Calculated properties

Formula; Symmetry; Case; Theory; Remark; Result
CdRhNiHg; F-43m; on the lattice of CdRhNiIn; rSCAN; -; magnetization M 0.00 μB/atom
Cd4SSeTe2; P-42m; -; DFT (r2SCAN); without LO-TO splitting; highest-frequency Γ mode without LO–TO splitting 239 cm-1